At the HSEsol level, Na₂CO₃ (sodium carbonate) (C2/m) shows a calculated widest gap in the density of states around E_F of 5.893 eV and a calculated E_gap (HOMO-LUMO) of 5.893 eV.